Calculated properties

Q: What does r²SCAN+SOC give for O14 P4 Pd3 Tl2 (space group #74)?
A: The r²SCAN energy gap with spin-orbit interaction is 1.70 eV.

Experiment gives F3 Sb1 (Ama2) a refractive index of 1.667 (at 589 nm, greatest principal value).
Task: estimate the r²SCAN+rVV10 shifted to the HSE06 gap result for F3 Sb1 (space group #62).
Answer: static refractive index n(0) 1.70, high-frequency relative permittivity 2.90, 589 nm refractive index 1.73, long-wavelength Δn 0.083, Δn(589 nm) 0.094 and Abbe no. 37